Computed values

We ran r2SCAN+rVV10 on the reaction Sr-O + NH3 → Sr-NH2 + H-O of one molecule with one Sr-O bond in amorphous phase of SrTiO3 (at one 2.61 Å bond picked for a low product, with the attacked Sr bonded to 8 O, and the leaving O to 1 Ti and 3 Sr at angles of 87°, 104° and 159° to the bond, before the molecule comes) (remark: a learned potential made the glass) and found that its Bader charge of the attacked Sr is 1.63 e and its Bader charge of the leaving O is -1.25 e.